DFT results

When tetragonal NaNbO3 (P4/mbm) (+2% biaxial strain in the (110) plane, other dimensions held) is calculated with PBEsol (remark: doubtful), the direction-averaged hole mass mh (harmonic mean) is 1.626 m_e.

We ran PBE on HfZrO4 (hafnium zirconate) (Cmmm, No. 65) and found that its direction-averaged hole mass mh (harmonic mean) is 2.038 m_e.

We ran revPBE on Pb3ZrHfSnO9 (Pm, No. 6) (+1% uniaxial strain parallel to [100]) and found that its direction-averaged hole mass mh (harmonic mean) is 0.798 m_e.

When scandium indium oxide (ScIn3O6) (R3, No. 146) (cell parameters taken from In3GaO6) is calculated with PBE+U (remark: doubtful), the direction-averaged hole mass mh (harmonic mean) is 1.853 m_e.